compound; symmetry; case; method; remark; unrelaxed work of separation (both surfaces combined) [J/m2]; maximum traction under rigid separation (estimated at the r2SCAN peak-traction opening) [GPa]
TaC; Fm-3m; cleavage along the (111) plane, cleavage between adjacent C and Ta planes spaced 1.29 Å apart; PBEsol on rescaled r2SCAN geometries; "not checked against measurements; may be of another magnetic state"; 10.37; 71.4
BaZrO3; Pm-3m; cleavage on the (110) plane, cubic perovskite structure, a cut that shares one atomic plane's atoms between the two sides, with O outermost on both sides; PBEsol on rescaled r2SCAN geometries; "not checked against measurements; this cut was chosen for its relaxed work, and a flat one may break fewer bonds"; 4.36; 27.9